Q: What does r2SCAN+D3(BJ) give for the Si$_\text{N}$ defect in H$_6$NC$_2$OCl (P2$_1$/m) (1 in every 4 substituted)?
A: The substitution energy is 3.40 eV.

Q: What does PET-OMat-S (machine-learned potential) give for a (100) slab of niobium oxide arsenate (NbAsO$_5$) (P4/n) (slab thickness = 16.5 Å)?
A: The surface energy γ is 0.94 J/m².

Task: estimate the SevenNet-l3i5 (machine-learned potential) result for Ag$_3$Rb$_2$KO$_6$ (P2/m).
Answer: volume per atom 18.2 Å3/atom

Task: estimate the GGA-PBEsol result for Co$_4$RuSi$_5$ (Cmmm).
Answer: ρ$_{calc}$ 7.287 g/cc, average nearest-neighbor distance ⟨d$_{NN}$⟩ 2.375 Å, lattice parameter a 3.896 Å, length of lattice vector b 19.30 Å, lattice parameter c 2.892 Å and average distance from Si to its 8 nearest neighbors 2.419 Å

Task: estimate the LDA result for a neutral Ni interstitial in NiCo2Te4 (I41/amd) (28-atom cell, from the pure elements) (remark: doubtful: it includes the strain energy of another functional's geometry).
Answer: defect formation energy 0.34 eV

Q: What does HSE give for the Cr$_\text{Ni}$ defect in NiBa$_3$O$_4$ (R-3c) (1 in every 4 substituted)?
A: The substitution energy is -0.53 eV.

Task: estimate the GGA-PBEsol result for ZnLiKTe$_2$ (C2/m).
Answer: calculated minimum direct band gap 1.432 eV

In the lab, undoped AgGaTe2 (chalcopyrite, I-42d) shows a band gap of 1.32 eV (300 K).
Q: What does HSE give for the As$_\text{Te}$ defect in chalcopyrite silver gallium telluride (25% As-doped)?
A: The calculated largest gap near E$_F$ is 0.863 eV and the calculated energy gap between occupied and unoccupied states is 0.000 eV.